Within GGA-PBEsol, AlCo3Ta2 [Cmmm] is found to have an enthalpy of formation of -0.29 eV/atom.